r²SCAN+rVV10 gives TcCsO$_{2}$F$_{4}$ (Cm) a volume of 17.3 Å³ per atom.
DFT-r2SCAN predicts that the Ni-Cu compound Ni$_{3}$Cu (I4/mmm) has a density of 9.29 g/cm³, an energy above competing phases of 41 meV/atom, a cohesive energy of 4.42 eV/atom and a states at Fermi level of 0.84 per eV per atom.
DFT-r2SCAN gives zinc beryllium telluride (Zn$_{3}$BeTe$_{4}$) (P$\bar{4}$3m) an electronic permittivity by r2SCAN of 7.58.
r²SCAN+U gives titanium vanadium oxide (TiVO$_{4}$) (P2/m) a density of 3.99 g/cm³ and an energy above competing phases of 27 meV/atom.
DFT-HSE06 predicts that NaMg2Mo2O8(OH)·H2O (Cm) has a formation energy of -2.01 eV per atom.
DFT-r2SCAN predicts that Sn$_{4}$AlCu$_{3}$Ir$_{2}$Hf$_{5}$ (Cmc2$_{1}$) has a volume of 18.7 Å³ per atom.
DFT-r2SCAN predicts that Li26YAu27 (Pm-3m) has a density of 11.23 g/cm³, an energy above competing phases of 10 meV/atom, a cohesive energy of 3.09 eV/atom and a states at Fermi level of 0.25 per eV per atom.
r²SCAN+rVV10 predicts that Ta4HgSe2 (I4/mmm) has a bulk modulus of 72 GPa.